First-principles data

compound & space group & case & theory & (-1/+1) level relative to the valence band maximum [eV] & (-1/+1) level's depth below the conduction band minimum [eV] \\
\hline
PZT 20/80 & Cmm2 & thallium on the lead site, 2a site at (0, 0, 0) & DD-RSH-CAM & 0.98 & 2.94 \\